Simulation summary

Cs2Tl3Br5 (C2/m) by GGA-PBEsol => electron effective mass m* 0.79 mₑ